[RPBE//r2SCAN+rVV10] bare copper(111), full inhibitor layer of butanethiol (bound by BuSH → C4H9S* + ½ H2), in-plane cell area 1.48 nm², areal density of 6.1 molecules/nm² (remark: r2SCAN+rVV10 missed its lab check on layers' densities and losses): total reaction energy of the layer divided by its number of molecules = 0.09 eV, energy change on re-adsorption of the most loosely bound inhibitor molecule = 0.62 eV
[transition-state theory on r2SCAN+rVV10] bare W(110), MoCl5 adsorbed on a full inhibitor layer of tris(dimethylamino)(methyl)silane (bound by SiMe(NMe2)3 → SiC5H15N2* + C2H6N*; 1.3 per nm²), 1.48 nm² cell, gas at 10 Pa (remark: not checked against measurements; the inhibitors move aside, over an unknown barrier; with estimated vibrations): log10 of the equilibrium fractional coverage by the intact molecule at 400 °C, ignoring reactions = 0.0
[r2SCAN+rVV10] otherwise clean Si(001)-2×1, reaction F* + H* → HF(g) (recombinative desorption) at the two atoms of one dimer (Ge-F and Ge-H), 2.36 nm² cell: TS distance between the F and H atoms that become bonded = 1.24 Å, transition-state interatomic distance of the Ge–H bond broken in the reaction = 1.80 Å, transition-state interatomic distance of the Ge–F bond broken in the reaction = 2.00 Å, lower bound on ν_imag at the transition state = 1096 cm-1
[TASK on r2SCAN geometries] crystalline GaAs (F-43m) containing 6.25 Se_As impurities per hundred As sites (1.4×10²¹ cm⁻³), neutral dopants arranged periodically, fixed undoped r2SCAN cell, without spin-orbit interaction (remark: the same calculation in HSE06 missed its lab check; the sampled k-points may miss some valleys): electron effective mass from the plasma frequency = 0.245 m₀, bare plasma frequency ω_p = 2.78 eV
[ωB97M-V//ωB97X-D3(BJ)] gas-phase dissociation of the weakly bound complex CF₃CH₂OH⁻ into CF₂CH₂OH and F⁻, parent molecule: 2,2,2-trifluoroethanol (remark: not checked against measurements; the ion is at best metastable): E_diss at 0 K = 1.81 eV
[transition-state theory on r2SCAN+rVV10 (no better than guessing on published processes)] bare Mo(110) versus 4H-SiC(0001), with one OH on each top Si atom, initial uptake of MoO2Cl2 after the inhibitor (dimethylamino)trimethylsilane (100 Pa; a full layer wherever it stays), P_prec = 10 Pa (remark: this method missed its lab check on sticking probabilities; first steps on ideal surfaces, not a film's selectivity; this approach missed its lab check on selectivity; uptake on Mo(110) may be too high; uptake on hydroxylated SiC is rough): decimal log of the ratio of uptake rates on Mo(110) and on OH-terminated SiC at 250 °C = 8.4, decimal log of the ratio of uptake rates on Mo(110) and on OH-terminated SiC at 400 °C = 7.8, decimal log of the ratio of uptake rates on Mo(110) and on OH-terminated SiC at 550 °C = 7.5
[r2SCAN+rVV10 on rescaled rev-vdW-DF2 geometries] Si-terminated NiSi₂(111) slab with one S atom substituted for Si in its uppermost atomic plane (remark: the same calculation in rev-vdW-DF2 missed its lab check on pure metals): substitution energy ΔE_sub (S reservoir: H₂S gas minus H₂, Si reservoir: solid Si) = -0.05 eV, E_segr from a like site at 4.6 Å depth to this site (negative if exothermic) = -1.62 eV
[r2SCAN ΔSCF] low-density non-crystalline InGaZnO₄ (mass density 5.53 g/cm³), O atom (neighbours Zn at 1.95 Å (which has 4 O), Zn at 1.96 Å (5 O), In at 2.21 Å (6 O), In at 2.28 Å (6 O)), quenched structure 8, no defects (remark: not checked against measurements; a learned potential made the glass): core-electron binding energy shift ΔCEBE of O 1s from the O mean in the defect-free film = -0.79 eV